* ordered BaZr₀.₅Ti₀.₅O₃ in #25, uniaxially strained by -1.6% along [100]: rigid-ion Morse (force field) (remark: doubtful) atomic volume 13.7 A^3/atom
* Ca₃MgO₄ in #123: r²SCAN atomic volume 12.8 A^3/atom